Computed values

We ran optB88-vdW on Zn substituting for Al (next to 1 Ni and 7 Ru) in Ru6NiAl7 (R-3) (1 in 14) and found that its density of states within about 0.4 eV of the Fermi level is 0.708 states/eV per atom. We ran r2SCAN on CoPt<sub>5</sub> (Amm2, no. 38) and found that its density of states within about 0.4 eV of the Fermi level is 1.044 states/eV per atom, its spin polarisation near the Fermi level is -24.08 % and its largest spin moment on one atom is 2.293 μB. When N<sub>i</sub> (q = 0) in Sr<sub>5</sub>Pd<sub>2</sub>Ag (Fmmm, no. 69) (32-atom cell) is calculated with r2SCAN, the density of states within about 0.4 eV of the Fermi level is 0.533 states/eV per atom. We ran r2SCAN on ordered InAs<sub>0.4</sub>Sb<sub>0.6</sub> (C2/m, no. 12) and found that its density of states within about 0.4 eV of the Fermi level is 0.502 states/eV per atom. When a neutral S vacancy (next to 1 Mo and 2 Ta) in TaMoS2Se2 (Pmc21) (24-atom cell) is calculated with optB88-vdW, the density of states within about 0.4 eV of the Fermi level is 0.420 states/eV per atom. We ran HSE06 on ferric oxide (Fe<sub>2</sub>O<sub>3</sub>) (R-3c, no. 167) and found that its density of states within about 0.4 eV of the Fermi level is 0.000 states/eV per atom and its largest spin moment on one atom is 0.934 μB. Measurements on Fe2O3 (α, R-3c) find an ordered moment of 4.9 μB (for Fe, 4.2 K). When v<sub>In</sub> (q = 0) in Ca<sub>5</sub>Cu<sub>2</sub>In (Fmmm, no. 69) (32-atom cell) is calculated with r2SCAN+SOC, the density of states within about 0.4 eV of the Fermi level is 0.658 states/eV per atom. When Va<sub>Ti</sub> (q = 0) (site 2 of 3) in HfTi<sub>3</sub>VN<sub>5</sub> (Cm, no. 8) (30-atom cell) is calculated with r2SCAN (remark: doubtful: the cells may be in different spin or electronic states, so their differences needn't come from the stated change), the density of states within about 0.4 eV of the Fermi level is 0.270 states/eV per atom and the net spin moment of the cell is 4.021 μB. We ran PBEsol on Nb<sub>3</sub>Ru<sub>3</sub>GeSi<sub>2</sub> (P-62m, no. 189) and found that its density of states within about 0.4 eV of the Fermi level is 0.701 states/eV per atom, its shear modulus (Hill average) is 103.3 GPa, its Young's modulus (Hill average) is 271.5 GPa, its elastic constant C11 is 389.6 GPa, its elastic constant C12 is 166.3 GPa and its elastic constant C13 is 186.9 GPa. We ran MS-PBEl on a neutral P vacancy (9-fold site) in NbCoP (P31m) (27-atom cell) and found that its density of states within about 0.4 eV of the Fermi level is 0.645 states/eV per atom. When Ni<sub>Fe</sub> in Hf<sub>4</sub>FePt (P4/mcc, no. 124) (1 in 4) is calculated with HSE06, the density of states within about 0.4 eV of the Fermi level is 0.705 states/eV per atom. We ran HSE06 on v<sub>Ti</sub> (q = 0) in Ti<sub>2</sub>NbAl<sub>9</sub> (Immm, no. 71) (36-atom cell) (remark: doubtful: the average over energy may be far from the value at the Fermi level itself, and can even change the other way) and found that its density of states within about 0.4 eV of the Fermi level is 0.272 states/eV per atom.